Calculated properties

NiPtAs4 [P21/c] by PET-OMat-S (machine-learned potential) -> formation energy per atom -0.36 eV/atom
AgBa₂Cu₂NaO₄ [P1̄, No. 2] by DFT-PBE (remark: doubtful) -> hole conductivity effective mass (directional harmonic mean) 2.032 m_0
tin silicide SnSi₅ [Imm2, No. 44], (010) surface plane, 11.9-Å-thick slab passivated with hydrogen by DFT-r2SCAN -> valence band maximum below the vacuum level 4.40 eV
chalcopyrite AgGaS₂ (110), 4.1 Å thin film by PBE0@PBE -> theoretical energy band gap 4.32 eV; vs experiment: bulk AgGaS2 (I-42d): band gap = 2.6 eV
indium aluminum phosphide InAl₂P₃ [P3m1, No. 156], (112̄0) surface plane, 5.9 Å thin film by DFT-PBEsol -> average nearest-neighbour interatomic distance 2.371 Å, film thickness (nucleus to nucleus) 4.658 Å, minimum atomic pair distance r_min 2.320 Å
As₅Ca₂P [Cm, No. 8] by PET-OMAD-S (machine-learned potential) -> Voigt–Reuss–Hill shear modulus 28.28 GPa, VRH-averaged elastic modulus E 70.79 GPa, highest zone-center phonon frequency of the computed cell 331.4 cm-1, mixing energy relative to CaAs₃ and CaP₃ in the C2/m structure 10.09 meV atom⁻¹, νH 0.251, polycrystalline P-wave velocity 4.289 km/s
CN₂Zr₃ [P3̄m1, No. 164], neutral C monovacancy, simulation box of 24 atoms by DFT-PBEsol -> average DOS within approximately ±0.4 eV of the Fermi level 0.302 states/eV per atom
B2 CuPd [Pm3̄m, No. 221] by DFT-PBE -> average DOS within approximately ±0.4 eV of the Fermi level 0.633 states/eV per atom
tin platinum selenide SnPtSe₄ [C2/m, No. 12], 2D sheet, 2 layers thick by rev-vdW-DF2 -> average nearest-neighbour interatomic distance 2.569 Å, distance between the outermost atomic planes 8.682 Å, mean interlayer d-spacing 5.641 Å
GaIn2PAs2 [I-4m2], (100) surface, 8.4 Å film by revPBE+D3 -> valence band maximum below the vacuum level 4.89 eV
gallium phosphide GaP [R3̄m, No. 166], neutral F interstitial, in the phosphorus-rich limit, using a cell of 28 atoms by DFT-PBEsol -> defect formation energy -1.92 eV
chromium boride CrB, (001) slab, approximately 9 Å thick, with W on the outermost Cr sites by DFT-PBEsol -> E_vac − EF 4.48 eV